PBEsol ΔSCF on r²SCAN+rVV10 geometries run on bare (-111) surface of monoclinic ZrO2, surface Zr atom (bonded to 6 O, and to N of the adsorbate; 1.1 Å below the adsorbate-free surface's top heavy atom) beside intact adsorbed HNMe2, coverage 0.75 per nm² (remark: its lab check passed, but had no case like this; its calibration, in a metal, may not carry over; less sure for a transition metal in a compound) finished: Zr 3d5/2 core ionization energy (relative to the vacuum level of the surface with no adsorbate, calibrated using one experimental peak) = 186.51 eV